Computed values

According to HSE06, Bi on Ge's site next to C on Ge's site in diamond-cubic Ge (space group Fd-3m) (in its lowest form at each charge) has a lowest principal value of the force dipole tensor at defect charge q = 0 (positive when it dilates the crystal) of -6.9 eV, an intermediate eigenvalue of the elastic dipole tensor in charge state 0 (positive for lattice expansion) of -6.9 eV and a highest principal component of the elastic dipole tensor, P_max (charge state 0, positive for expansion of the host) of 3.6 eV.
At the DD-r2SCAN level, Si on Hf's site next to a vacancy of O in HfSiO4 (space group I41/amd) (in its lowest form at each charge) (remark: not checked against measurements) shows an algebraically smallest eigenvalue of P_ij, the elastic dipole tensor, in the +2 charge state with E_F at the valence-band edge (positive if the crystal expands) of -32.4 eV, a middle eigenvalue of the elastic dipole tensor, charge state +2, E_F at the valence band maximum (positive for lattice expansion) of -10.0 eV and a largest principal value of the elastic dipole tensor in charge state +2 with the Fermi level at the VBM (positive for lattice expansion) of -0.6 eV.
At the DD-r2SCAN level, the Sb-Ga pair (Sb_{Si}–Ga_{Si}) in silicon (lowest-energy configuration for each charge state) shows a lowest principal value of the force dipole tensor at defect charge q = 0 (positive when it dilates the crystal) of 8.3 eV, an intermediate eigenvalue of the elastic dipole tensor in charge state 0 (positive for lattice expansion) of 8.9 eV and a highest principal component of the elastic dipole tensor, P_max (charge state 0, positive for expansion of the host) of 8.9 eV.
At the DD-r2SCAN level, the Cl-B pair (Cl_{C}–B_{C}) in 4H-silicon carbide (lowest-energy configuration for each charge state) (remark: not checked against measurements) shows an algebraically smallest eigenvalue of P_ij, the elastic dipole tensor, in the +2 charge state with E_F at the valence-band edge (positive if the crystal expands) of 14.7 eV, a middle eigenvalue of the elastic dipole tensor, charge state +2, E_F at the valence band maximum (positive for lattice expansion) of 25.5 eV and a largest principal value of the elastic dipole tensor in charge state +2 with the Fermi level at the VBM (positive for lattice expansion) of 25.8 eV.
At the DD-r2SCAN level, N on O's site next to Ti on Hf's site in HfZrO4 (space group Pc) (an ordered alloy, in its lowest form at each charge) (remark: not checked against measurements) shows an algebraically smallest eigenvalue of P_ij, the elastic dipole tensor, in the -1 charge state with E_F at the valence-band edge (positive if the crystal expands) of -4.5 eV, a middle eigenvalue of the elastic dipole tensor, charge state -1, E_F at the valence band maximum (positive for lattice expansion) of -2.2 eV and a largest principal value of the elastic dipole tensor in charge state -1 with the Fermi level at the VBM (positive for lattice expansion) of 1.6 eV.
According to DD-r2SCAN, Mg on Ga's site next to interstitial Ga in β-Ga2O3 (space group C2/m) (in its lowest form at each charge) (remark: not checked against measurements) has a lowest principal value of the force dipole tensor at defect charge q = 0 (positive when it dilates the crystal) of 14.3 eV, an intermediate eigenvalue of the elastic dipole tensor in charge state 0 (positive for lattice expansion) of 25.9 eV and a highest principal component of the elastic dipole tensor, P_max (charge state 0, positive for expansion of the host) of 46.1 eV.
At the DD-r2SCAN level, As on Si's site next to C on Si's site in α-quartz SiO2 (space group P3221) (in its lowest form at each charge) (remark: not checked against measurements) shows an algebraically smallest eigenvalue of P_ij, the elastic dipole tensor, in the +1 charge state with E_F at the valence-band edge (positive if the crystal expands) of -8.7 eV, a middle eigenvalue of the elastic dipole tensor, charge state +1, E_F at the valence band maximum (positive for lattice expansion) of -6.6 eV and a largest principal value of the elastic dipole tensor in charge state +1 with the Fermi level at the VBM (positive for lattice expansion) of 0.6 eV.
At the HSE06 level, the Y-Mg pair (Y_{Al}–Mg_{Al}) in aluminum nitride (lowest-energy configuration for each charge state) (remark: not checked against measurements) shows a lowest principal value of the force dipole tensor at defect charge q = 0 (positive when it dilates the crystal) of 14.4 eV, an intermediate eigenvalue of the elastic dipole tensor in charge state 0 (positive for lattice expansion) of 25.3 eV and a highest principal component of the elastic dipole tensor, P_max (charge state 0, positive for expansion of the host) of 26.5 eV.
According to r²SCAN, K in an interstitial position in cubic scandia (space group No. 206) (at the lowest point of the migration energy curve) (remark: a rival form or path lies close; not checked against measurements) has an algebraically smallest eigenvalue of P_ij, the elastic dipole tensor, in the +1 charge state with E_F at the valence-band edge (positive if the crystal expands) of 18.6 eV, a middle eigenvalue of the elastic dipole tensor, charge state +1, E_F at the valence band maximum (positive for lattice expansion) of 18.6 eV and a largest principal value of the elastic dipole tensor in charge state +1 with the Fermi level at the VBM (positive for lattice expansion) of 18.9 eV.
According to r²SCAN, the C-Ge pair (C_{i}–Ge_{C}) in cubic diamond (carbon) (lowest-energy configuration for each charge state) (remark: the spin is unsure) has a lowest principal value of the force dipole tensor at defect charge q = 0 (positive when it dilates the crystal) of 42.2 eV, an intermediate eigenvalue of the elastic dipole tensor in charge state 0 (positive for lattice expansion) of 47.5 eV and a highest principal component of the elastic dipole tensor, P_max (charge state 0, positive for expansion of the host) of 93.1 eV.
According to HSE06, Sn on Hf's site next to W on Hf's site in monoclinic HfO2 (space group P21/c) (in its lowest form at each charge) (remark: not checked against measurements) has an algebraically smallest eigenvalue of P_ij, the elastic dipole tensor, in the +2 charge state with E_F at the valence-band edge (positive if the crystal expands) of -12.0 eV, a middle eigenvalue of the elastic dipole tensor, charge state +2, E_F at the valence band maximum (positive for lattice expansion) of -6.1 eV and a largest principal value of the elastic dipole tensor in charge state +2 with the Fermi level at the VBM (positive for lattice expansion) of 3.8 eV.
At the DD-r2SCAN level, the vacancy-Ti pair (v_{N}–Ti_{Si}) in beta-silicon nitride (lowest-energy configuration for each charge state) (remark: the supercell may bias an open shell's anisotropy; not checked against measurements) shows a lowest principal value of the force dipole tensor at defect charge q = 0 (positive when it dilates the crystal) of -1.4 eV, an intermediate eigenvalue of the elastic dipole tensor in charge state 0 (positive for lattice expansion) of 3.2 eV and a highest principal component of the elastic dipole tensor, P_max (charge state 0, positive for expansion of the host) of 5.7 eV.